one Mn atom on free-standing monolayer 1H-MoSe2 with one Se vacancy in the upper face, where it lands from below | r2SCAN+rVV10 (remark: this method missed its lab check) | height above the sheet's mid-plane -3.34 Å
one Hf atom on a free-standing octahedral (1T) SnS2 monolayer missing one S atom from its upper face, at the site with the largest binding energy | r2SCAN+rVV10 (remark: a lower state that displaces an atom of the sheet isn't counted) | height above the sheet's mid-plane -0.11 Å | Bader charge of Hf 2.09 e | Hirshfeld moment of Hf 0.00 μB | net spin moment 0 μB | shortest Hf-S distance 2.41 Å | shortest Hf-Sn distance 3.18 Å
isolated strontium atom on a free-standing hexagonal BN monolayer with a single nitrogen vacancy, at the saddle point for penetration through the sheet | r2SCAN+rVV10 | height above the sheet's mid-plane -0.59 Å | Bader charge of Sr 1.52 e | Hirshfeld moment of Sr 0.13 μB | net spin moment 1 μB | shortest Sr-N distance 2.32 Å | shortest Sr-B distance 2.46 Å
Ga adatom on freestanding h-BN (monolayer) with a Stone-Wales bond-rotation defect, at the saddle point for penetration through the sheet | r2SCAN+rVV10 (remark: the atom heals the defect) | height above the sheet's mid-plane 2.51 Å | Bader charge of Ga 0.37 e | Hirshfeld moment of Ga 0.39 μB | net spin moment 1 μB | shortest Ga-N distance 2.23 Å | deformation energy of the sheet 0.55 eV
single Cu atom on free-standing monolayer 1H-MoTe2 with one Te of the top layer substituted by O, binding site reached from above the sheet | r2SCAN+rVV10 (remark: this method missed its lab check) | height above the sheet's mid-plane 2.57 Å
one Cu atom on free-standing monolayer 1H-TaS2 with one S vacancy in the upper face, at the transition state for passing through | rev-vdW-DF2 | height above the sheet's mid-plane -0.42 Å | Bader charge of Cu 0.20 e | Hirshfeld moment of Cu 0.00 μB | net spin moment 0 μB | shortest Cu-S distance 2.11 Å | shortest Cu-Ta distance 2.55 Å
single Ti atom on suspended single-layer InSe with one V_Se in the top face, at the site with the largest binding energy | r2SCAN+rVV10 (remark: a lower state that displaces an atom of the sheet isn't counted) | height above the sheet's mid-plane -0.10 Å | Bader charge of Ti 1.11 e | Hirshfeld moment of Ti 0.00 μB | net spin moment 0 μB | shortest Ti-In distance 2.72 Å | shortest Ti-Se distance 2.72 Å
Bi adatom on a free-standing 1H-WSe2 monolayer with a nearest-neighbour Se divacancy in the top layer, binding site reached from above the sheet | r2SCAN+rVV10 (remark: this method missed its lab check) | height above the sheet's mid-plane 2.13 Å
one Mo atom on free-standing monolayer 1H-MoS2 with a vacancy of one Mo and three of its S neighbours (cut from the upper face), binding site reached from above the sheet | r2SCAN+rVV10 (remark: this method missed its lab check) | height above the sheet's mid-plane 0.24 Å
W adatom on freestanding h-BN (monolayer) with a Stone-Wales bond-rotation defect, adatom site after deposition from below | r2SCAN+rVV10 (remark: this method missed its lab check; the atom heals the defect) | height above the sheet's mid-plane -1.52 Å
individual W atom on a free-standing 1H-MoS2 membrane with a defect cut from its upper face by removing one Mo and three S atoms bonded to it, at the saddle point for penetration through the sheet | r2SCAN+rVV10 | height above the sheet's mid-plane -0.02 Å | Bader charge of W 1.00 e | Hirshfeld moment of W 0.00 μB | net spin moment 0 μB | shortest W-S distance 2.34 Å | shortest W-Mo distance 2.82 Å
one In atom on free-standing monolayer 1H-WSe2 with O in place of one Se of the upper face, at the transition state for passing through | r2SCAN+rVV10 | height above the sheet's mid-plane -1.12 Å | Bader charge of In 0.72 e | Hirshfeld moment of In 0.07 μB | net spin moment 1 μB | shortest In-Se distance 2.38 Å | shortest In-W distance 2.60 Å
Y adatom on a free-standing 1H-MoS2 monolayer with a nearest-neighbour S divacancy in the top layer, adatom site after deposition from below | r2SCAN+rVV10 (remark: this method missed its lab check) | height above the sheet's mid-plane -3.00 Å
1H-MoSe2 monolayer, free-standing, with one top-side Se point vacancy and one Li atom, at the saddle point for penetration through the sheet | r2SCAN+rVV10 (remark: the top is a crossing of two electronic states) | height above the sheet's mid-plane -0.46 Å | Bader charge of Li 0.80 e | Hirshfeld moment of Li 0.03 μB | net spin moment 1 μB | shortest Li-Mo distance 2.26 Å | shortest Li-Se distance 2.29 Å
one Ti atom on a free-standing octahedral (1T) PtSe2 monolayer missing one Se atom from its upper face, at the saddle point for penetration through the sheet | r2SCAN+rVV10 | height above the sheet's mid-plane -1.46 Å | Bader charge of Ti 1.45 e | Hirshfeld moment of Ti 0.84 μB | net spin moment 0 μB | shortest Ti-Se distance 2.36 Å | shortest Ti-Pt distance 2.60 Å
Au adatom on a free-standing h-BN monolayer with a 21.8° 5-7 grain boundary with N-N bonds, adatom site after deposition from below | r2SCAN+rVV10 (remark: this method missed its lab check) | height above the sheet's mid-plane -2.49 Å
single Ta atom on free-standing monolayer 1H-MoSe2 with one Se of the top layer substituted by O, binding site reached from above the sheet | r2SCAN+rVV10 (remark: this method missed its lab check; the atom pulls one of the sheet's from its place) | height above the sheet's mid-plane 2.00 Å
one Au atom on free-standing monolayer 1H-WSe2 with a vacancy of one W and three of its Se neighbours (cut from the upper face), where it lands from above | r2SCAN+rVV10 (remark: this method missed its lab check) | height above the sheet's mid-plane 1.47 Å
one In atom on free-standing monolayer 1H-MoSe2 with one Se vacancy in the upper face, at the transition state for passing through | r2SCAN+rVV10 | height above the sheet's mid-plane -1.13 Å | Bader charge of In 0.79 e | Hirshfeld moment of In 0.04 μB | net spin moment 1 μB | shortest In-Se distance 2.38 Å | shortest In-Mo distance 2.61 Å
single Nb atom on suspended single-layer GaS with one V_S in the top face, at the site with the largest binding energy | r2SCAN+rVV10 (remark: the atom pulls one of the sheet's from its place) | height above the sheet's mid-plane 0.11 Å | Bader charge of Nb 0.75 e | Hirshfeld moment of Nb 0.61 μB | net spin moment 1 μB | shortest Nb-Ga distance 2.50 Å | shortest Nb-S distance 2.68 Å
1H-WSe2 monolayer, free-standing, with one top-side Se point vacancy and one Ta atom, adatom site after deposition from below | r2SCAN+rVV10 (remark: this method missed its lab check) | height above the sheet's mid-plane -3.59 Å
single Y atom on free-standing monolayer 1H-TaS2 with one S of the top layer substituted by O, binding site reached from above the sheet | rev-vdW-DF2 (remark: the same calculation in r2SCAN+rVV10 missed its lab check) | height above the sheet's mid-plane 2.66 Å
individual Ir atom on a free-standing 1H-MoS2 membrane with a defect cut from its upper face by removing one Mo and three S atoms bonded to it, at the saddle point for penetration through the sheet | r2SCAN+rVV10 (remark: the top is a crossing of two electronic states) | height above the sheet's mid-plane -0.12 Å | Bader charge of Ir -0.14 e | shortest Ir-S distance 2.28 Å | shortest Ir-Mo distance 2.94 Å | deformation energy of the sheet 1.57 eV
isolated potassium atom on a free-standing hexagonal BN monolayer with a single nitrogen vacancy, adatom site after deposition from below | r2SCAN+rVV10 (remark: this method missed its lab check) | height above the sheet's mid-plane -2.64 Å
one Li atom on free-standing monolayer 1H-MoS2 with one S vacancy in the upper face, at 4% biaxial tension, where it lands from above | r2SCAN+rVV10 (remark: this method missed its lab check) | height above the sheet's mid-plane 2.38 Å
one Ni atom on free-standing monolayer 1H-MoS2 with one S vacancy in the upper face, at 2% biaxial tension, at the transition state for passing through | r2SCAN+rVV10 | height above the sheet's mid-plane -0.07 Å | Bader charge of Ni 0.15 e | Hirshfeld moment of Ni 0.00 μB | net spin moment 0 μB | shortest Ni-Mo distance 2.23 Å | shortest Ni-S distance 2.27 Å
one Zr atom on a free-standing octahedral (1T) SnS2 monolayer missing one S atom from its upper face, at the site with the largest binding energy | r2SCAN+rVV10 (remark: a lower state that displaces an atom of the sheet isn't counted) | height above the sheet's mid-plane -0.10 Å | Bader charge of Zr 2.02 e | Hirshfeld moment of Zr 0.00 μB | net spin moment 0 μB | shortest Zr-S distance 2.42 Å | shortest Zr-Sn distance 3.16 Å
one K atom on a free-standing octahedral (1T) SnS2 monolayer missing one S atom from its upper face, binding site reached from above the sheet | r2SCAN+rVV10 (remark: this method missed its lab check) | height above the sheet's mid-plane 3.21 Å
isolated calcium atom on a free-standing hexagonal BN monolayer with a single nitrogen vacancy, at the saddle point for penetration through the sheet | r2SCAN+rVV10 | height above the sheet's mid-plane 0.10 Å | Bader charge of Ca 1.45 e | Hirshfeld moment of Ca 0.10 μB | net spin moment 1 μB | shortest Ca-N distance 2.08 Å | shortest Ca-B distance 2.44 Å
Pt adatom on monolayer 1H-MoS2 (free-standing, one S vacancy in the upper face) under 6% biaxial tension, binding site reached from above the sheet | r2SCAN+rVV10 (remark: this method missed its lab check) | height above the sheet's mid-plane 1.62 Å
1H-TaS2 monolayer, free-standing, with one top-side S point vacancy and one Sc atom, binding site reached from above the sheet | rev-vdW-DF2 (remark: the same calculation in r2SCAN+rVV10 missed its lab check) | height above the sheet's mid-plane 2.45 Å
one Ga atom on free-standing monolayer 1T-HfSe2 with one Se vacancy in the upper face, where it lands from above | r2SCAN+rVV10 (remark: this method missed its lab check) | height above the sheet's mid-plane 2.23 Å